Computed values

| crystal | space group | functional | result |
|---|---|---|---|
| Na8Tl2Cl3F5Br2 | Pm | PBEsol | ρ 3.954 g cm⁻³; average nearest-neighbor distance 2.467 Å; unit-cell parameter a 6.466 Å; b 3.685 Å; c-axis length 17.10 Å; angle between the a and c axes of the conventional cell 100.4 ° |
| hexagonal ordered Cs0.5Rb0.5MgBr1.5I1.5 | P-6m2 | PBEsol | ρ 4.070 g cm⁻³; average nearest-neighbor distance 2.989 Å; unit-cell parameter a 7.905 Å; c-axis length 6.690 Å; Cs–neighbour distance averaged over the 12 closest atoms 4.046 Å; Rb–neighbour distance averaged over the 12 closest atoms 3.996 Å |
| orthorhombic Mg3CdH5F3 | Amm2 | PBEsol | ρ 3.128 g cm⁻³; average nearest-neighbor distance 1.943 Å; unit-cell parameter a 6.044 Å; b 6.473 Å; c-axis length 6.713 Å; F–neighbour distance averaged over the 3 closest atoms 2.039 Å |
| tetragonal SrCaHgSn | I-4m2 | PBE | ρ 6.011 g cm⁻³; average nearest-neighbor distance 3.423 Å; Sr–neighbour distance averaged over the 8 closest atoms 3.423 Å; Ca–neighbour distance averaged over the 8 closest atoms 3.423 Å |